Q: What does DFT-r2SCAN give for O-site N next to O-site N in ferroelectric orthorhombic hafnium oxide (charge +3, at a 3-fold site of O and a 4-fold site of O, C1 symmetry, atom: one of the defect's two N, with 1 N and 3 Hf as neighbours)?
A: The on-site force constant (stiffest axis, with all other atoms held) is 101.4 eV/Å², the on-site force constant (middle axis, with all other atoms held) is 5.34 eV/Å² and the on-site force constant (softest axis, with all other atoms held) is 3.41 eV/Å².

Task: estimate the DFT-r2SCAN result for Ga-site Cd next to Ga-site B in gallium nitride (charge -1, C1 symmetry, atom: the defect's B, with 4 N as neighbours).
Answer: on-site force constant (stiffest axis, with all other atoms held) 20.6 eV/Å², on-site force constant (middle axis, with all other atoms held) 14.7 eV/Å² and on-site force constant (softest axis, with all other atoms held) 13.4 eV/Å²